Compound & Space group & Case & Functional & Density of states within about 0.2 eV of the Fermi level [states/eV per atom] & Mean in-plane stress, positive in tension [GPa] \\
\hline
rhombohedral B$_2$Bi$_5$Ga$_2$In & No. 160 & +3.6% biaxial strain in the (0001) plane & PBEsol & 0.213 & 2.778 \\